- Th2O2NH (space group P-4m2): r2SCAN shear modulus 83 GPa, Young's modulus 213 GPa